DFT results

At the PBEsol level, the (100) surface of BaGa2Al4 (Cmmm) (9.0 Å film) shows a calculated band gap of 0.00 eV.
At the r²SCAN+SOC level, InPt2Ba(10-10) surface (P63/mmc) (4.0 Å film) shows a calculated band gap of 0.00 eV.